HSE06 on r²SCAN geometries run on hexagonal SiC (No. 186), aluminum interstitial at the 90-degree C-core basal-plane Shockley partial, 4H polytype, Burgers vector 1/3⟨1-100⟩, line along ⟨11-20⟩, glide plane (0001), core structure: glide set, with the double-period reconstruction, one defect per 12.3 Å of line (remark: the same calculation in r2SCAN missed its lab check in Si) finished: segregation energy from the bulk (charge state +3) to the dislocation core (charge state +1), Fermi level at mid-gap, sign chosen so that positive means attraction = 3.46 eV, binding energy to the dislocation in charge state +3 (positive = attractive) = 1.76 eV, binding energy to the dislocation in charge state +1 (positive = attractive) = 4.67 eV
DFT (r2SCAN) run on cubic GaAs (No. 216), interstitial Li at the core of the 90° Shockley partial dislocation with As core atoms, Burgers vector 1/6⟨112⟩, line along ⟨110⟩, glide plane (111), core structure: glide set, with the double-period reconstruction, one defect per 16.0 Å of line (remark: this method missed its lab check in Si; the core shifts or is rebuilt, so it depends on the defects' spacing; includes the potential of a charged line, which depends on the cell) finished: binding energy to the dislocation (positive = attractive) at a Fermi level 0.2 eV above the VBM = -0.05 eV, binding energy to the dislocation (positive = attractive) at a Fermi level 0.82 eV above the VBM = 1.85 eV